[PBE+U] elpasolite K₂LiFeF₆ (space group #225): ΔEf = -3.00 eV/atom
[PBE] HfZr₄N₅ (space group #87): ΔEf = -1.76 eV/atom